First-principles data

1. Ru4Al7In5 in Cm: PET-OMAD-S (machine-learned potential) atomic volume 18.9 A^3/atom
2. MoPb2 in I4/mcm: mBEEF density of electronic states g(E) within roughly 0.4 eV on either side of the Fermi level 0.538 states/eV per atom
3. Mo3Rh2Co in P-6m2, at 8 GPa: hybrid DFT (HSE06) (remark: doubtful) atomic volume 13.7 A^3/atom
4. Ag2AuTlTiSe4 in P-42m, on the lattice of Ag2AuTlTiS4: MACE-MPA-0 (machine-learned potential) (remark: without LO-TO splitting) top zone-centre optical mode 283 cm⁻¹
5. LaAgMgCd4 in P4/mmm: DFT (r2SCAN) formation energy from the elements -0.16 eV per atom
6. Ga₂NAs in P4̄m2, tetragonal, under +3% shear between [110] and [001]: SCAN0 calculated minimum vertical band gap 1.391 eV
7. Na₂PdF₃Br in Amm2, orthorhombic: DFT-PBEsol (remark: without LO-TO splitting) top zone-centre optical mode 521 cm⁻¹
8. MgGeN₂ in P3m1, trigonal, uniaxial strain ε = -1% along [0001]: DFT-PBEsol atomic volume 11.9 A^3/atom
9. LiLu2AuO2Te2 in P-4m2: DFT (r2SCAN) formation energy from the elements -2.12 eV per atom
10. VWCu₂ in Cmmm, orthorhombic: SevenNet-0 (machine-learned potential) lowest Γ-point phonon frequency excluding acoustic modes (imaginary reported as negative) 57.36 cm⁻¹
11. SrSn2Te3 in P-3m1: DFT-PBEsol hole effective mass (harmonic mean over directions) 0.166 mₑ, Hill-averaged shear modulus GH 24.99 GPa, E_VRH 62.68 GPa, C11 73.10 GPa, C12 18.93 GPa
12. rutile RuO₂: DFT (r2SCAN) lattice constant a 4.480 Å, unit-cell edge length c 3.107 Å, theoretical density 7.088 g/cm3, average nearest-neighbor distance 1.934 Å, minimum first-shell coordination distance d_min of O 1.934 Å, maximum first-shell O–neighbour separation r_max 1.984 Å [measured: a = 4.51, c = 3.11 Å (tetragonal), density 6970 kg/m³ (tetragonal, 298 K)]